aluminum nitride, neutral Li at an interstitial site, 36-atom cell / LAK (remark: doubtful) / net spin moment of the cell 0.111 μB / largest spin moment on one atom 0.002 μB